Calculated properties

Compound  Symmetry  Case  Method  Result  expt.
Ca3NiTiO6  R-3c  -  PBE+U  largest on-site spin moment 1.760 μ_B  -
Li2Y  Fd-3m  -  PBE  calculated band gap 0.00 eV  -
BaSnZr2O6  P4/mmm  -  PBE  mean atomic volume 14.9 A^3/atom  -
HfTaC2  P-4m2  (100) in-plane biaxial strain of -1%  PBEsol  lattice parameter c 4.865 angstrom; density ρ 11.02 g cm⁻³; average nearest-neighbour interatomic distance 2.087 angstrom; minimum distance from Ta to its nearest neighbors 2.064 angstrom; maximum distance from Ta to its first-shell neighbors 2.073 angstrom; ε⊥ (normal to the (100) plane) 1.013 %  unstrained Ta0.5Hf0.5C (alloy, rock salt, Fm-3m): density 13.6 g/cm³ (X-ray diffraction)